HfRh$_{2}$Zn (space group P4/mmm); PBEsol; resistivity at 300 K 12 μΩ cm
Hf$_{2}$Sn (space group I4/mcm); PBEsol; resistivity at 300 K 40 μΩ cm